DFT results

## ordered MgTe<sub>0.5</sub>Se<sub>0.5</sub> in R3m, rhombohedral
r²SCAN+rVV10 results
crystal density: 3.59 g cm⁻³
energy relative to the most stable decomposition products: 37 meV atom⁻¹
cohesive energy per atom: 3.41 eV per atom

## Magnéli phase V<sub>7</sub>O<sub>13</sub>
r²SCAN+U results
crystal density: 4.66 g cm⁻³
energy relative to the most stable decomposition products: 4 meV atom⁻¹
density of states at the Fermi level: 0.08 per eV per atom

## PdCu4 in P42/m
r2SCAN results
crystal density: 9.80 g cm⁻³
energy relative to the most stable decomposition products: 14 meV atom⁻¹
cohesive energy per atom: 4.00 eV per atom
density of states at the Fermi level: 0.30 per eV per atom

## BaY<sub>2</sub>PdO<sub>5</sub> in P4/mbm, tetragonal
r2SCAN results
crystal density: 6.68 g cm⁻³
energy relative to the most stable decomposition products: 5 meV atom⁻¹
cohesive energy per atom: 6.13 eV per atom

## ErFeIr in Imma
r2SCAN results
crystal density: 13.62 g cm⁻³
energy relative to the most stable decomposition products: 9 meV atom⁻¹
density of states at the Fermi level: 0.52 per eV per atom

## KInAl2Te4 in I422
r2SCAN results
crystal density: 4.69 g cm⁻³
energy relative to the most stable decomposition products: 7 meV atom⁻¹
cohesive energy per atom: 3.15 eV per atom

## Ba<sub>8</sub>BiRh<sub>7</sub>F<sub>40</sub> in P-1, triclinic
r2SCAN results
crystal density: 5.19 g cm⁻³
energy relative to the most stable decomposition products: 87 meV atom⁻¹
cohesive energy per atom: 4.51 eV per atom

## tin disulfide in Fd-3m, cubic
r²SCAN+rVV10 results
crystal density: 4.36 g cm⁻³
energy relative to the most stable decomposition products: -81 meV atom⁻¹
cohesive energy per atom: 3.69 eV per atom
expt.: SnS2 (P-3m1): cohesive energy 3.49 eV per atom (heats of formation); SnS2 (α): density 4.5 g/cm³

## Ir<sub>3</sub>Cu in R-3m, rhombohedral
r2SCAN results
crystal density: 19.46 g cm⁻³
energy relative to the most stable decomposition products: 40 meV atom⁻¹
cohesive energy per atom: 6.25 eV per atom
density of states at the Fermi level: 0.71 per eV per atom

## YPt<sub>3</sub>P in P4mm, tetragonal
r2SCAN results
crystal density: 13.50 g cm⁻³
energy relative to the most stable decomposition products: -14 meV atom⁻¹
cohesive energy per atom: 6.02 eV per atom
density of states at the Fermi level: 0.40 per eV per atom

## Ho<sub>8</sub>PtCu<sub>8</sub>Pb<sub>7</sub> in Fmm2, orthorhombic
r2SCAN results
crystal density: 11.09 g cm⁻³
energy relative to the most stable decomposition products: 97 meV atom⁻¹
density of states at the Fermi level: 0.36 per eV per atom

## ordered Cd<sub>0.5</sub>Zn<sub>0.5</sub>GeP<sub>2</sub> in I-4, tetragonal
r²SCAN+rVV10 results
crystal density: 4.43 g cm⁻³
energy relative to the most stable decomposition products: 12 meV atom⁻¹
cohesive energy per atom: 3.37 eV per atom

## Y3NiAl3Ge2 in P-62m
r2SCAN results
crystal density: 5.28 g cm⁻³
energy relative to the most stable decomposition products: -15 meV atom⁻¹
cohesive energy per atom: 4.76 eV per atom
density of states at the Fermi level: 0.46 per eV per atom

## Na<sub>6</sub>UMo<sub>4</sub>O<sub>18</sub> in P-1, triclinic
r2SCAN results
crystal density: 4.00 g cm⁻³
energy relative to the most stable decomposition products: 15 meV atom⁻¹
cohesive energy per atom: 5.31 eV per atom

## InAlSb2 in P-4m2
r²SCAN+rVV10 results
crystal density: 5.03 g cm⁻³
energy relative to the most stable decomposition products: 8 meV atom⁻¹
cohesive energy per atom: 3.19 eV per atom

## W5Ge3 in I4/mcm
r2SCAN results
crystal density: 15.62 g cm⁻³
energy relative to the most stable decomposition products: 225 meV atom⁻¹
cohesive energy per atom: 6.21 eV per atom
density of states at the Fermi level: 0.50 per eV per atom

## CuAg<sub>9</sub> in C2/m, monoclinic
r2SCAN results
crystal density: 10.26 g cm⁻³
energy relative to the most stable decomposition products: 39 meV atom⁻¹
cohesive energy per atom: 2.93 eV per atom
density of states at the Fermi level: 0.27 per eV per atom

## CaAl<sub>2</sub>Ge<sub>2</sub> in P-3m1, trigonal
r2SCAN results
crystal density: 3.69 g cm⁻³
energy relative to the most stable decomposition products: -118 meV atom⁻¹
cohesive energy per atom: 3.89 eV per atom
density of states at the Fermi level: 0.05 per eV per atom

## Y3Rh2In3 in P-62m
r2SCAN results
crystal density: 7.45 g cm⁻³
energy relative to the most stable decomposition products: 42 meV atom⁻¹
cohesive energy per atom: 4.57 eV per atom
density of states at the Fermi level: 0.55 per eV per atom

## Zr<sub>9</sub>C<sub>4</sub>O<sub>2</sub> in C2/m, monoclinic
r2SCAN results
crystal density: 6.53 g cm⁻³
energy relative to the most stable decomposition products: 77 meV atom⁻¹
cohesive energy per atom: 7.14 eV per atom
density of states at the Fermi level: 0.54 per eV per atom

## Ti6Nb17WO36 in P1
r²SCAN+U results
crystal density: 5.56 g cm⁻³
energy relative to the most stable decomposition products: 28 meV atom⁻¹

## MnHAsO<sub>4</sub>·H<sub>2</sub>O in P2<sub>1</sub>, monoclinic
r²SCAN+U+rVV10 results
crystal density: 3.36 g cm⁻³
energy relative to the most stable decomposition products: 5 meV atom⁻¹
expt.: MnHAsO4(H2O) (krautite, P21/c): density 3.3 g/cm³ (measured specific gravity)

## Pd<sub>8</sub>Ge<sub>2</sub>As in C2/m, monoclinic
r2SCAN results
crystal density: 10.63 g cm⁻³
energy relative to the most stable decomposition products: 5 meV atom⁻¹
cohesive energy per atom: 4.38 eV per atom
density of states at the Fermi level: 0.32 per eV per atom

## Ba<sub>6</sub>Mg<sub>7</sub>F<sub>26</sub> in Immm, orthorhombic
r2SCAN results
crystal density: 4.64 g cm⁻³
energy relative to the most stable decomposition products: 1 meV atom⁻¹
cohesive energy per atom: 5.21 eV per atom

## ordered Dy<sub>2</sub>Te<sub>1.5</sub>S<sub>1.5</sub> in C2, monoclinic, no spin
r2SCAN results
crystal density: 5.97 g cm⁻³

## SrSnGeO<sub>5</sub> in C2/c, monoclinic
r²SCAN+rVV10 results
crystal density: 5.57 g cm⁻³
energy relative to the most stable decomposition products: -24 meV atom⁻¹
cohesive energy per atom: 5.33 eV per atom

## stannite Cu2ZnGeS4 in I-42m
r2SCAN results
crystal density: 4.41 g cm⁻³
energy relative to the most stable decomposition products: -1 meV atom⁻¹
cohesive energy per atom: 3.67 eV per atom
expt.: density 4.354 g/cm³ (stannite, 300 K, X-ray)

## Er<sub>4</sub>GeTe<sub>3</sub> in Pm-3m, cubic
r²SCAN+rVV10 results
crystal density: 8.67 g cm⁻³
density of states at the Fermi level: 0.305 per eV per atom

## HoNi₂Al₅ in Immm, #71
r2SCAN results
crystal density: 5.42 g cm⁻³
energy relative to the most stable decomposition products: 18 meV atom⁻¹
density of states at the Fermi level: 0.28 per eV per atom

## RbSr<sub>2</sub>Nb<sub>3</sub>O<sub>10</sub> in P4/mbm, tetragonal
r2SCAN results
crystal density: 4.98 g cm⁻³
energy relative to the most stable decomposition products: -18 meV atom⁻¹
cohesive energy per atom: 6.32 eV per atom

## MoAl in P4/nmm, tetragonal
r2SCAN results
crystal density: 6.70 g cm⁻³
energy relative to the most stable decomposition products: 67 meV atom⁻¹
cohesive energy per atom: 4.86 eV per atom
density of states at the Fermi level: 0.43 per eV per atom

## double perovskite Sr<sub>2</sub>CdTeO<sub>6</sub>
r²SCAN+rVV10 results
crystal density: 6.23 g cm⁻³
energy relative to the most stable decomposition products: -34 meV atom⁻¹
cohesive energy per atom: 4.73 eV per atom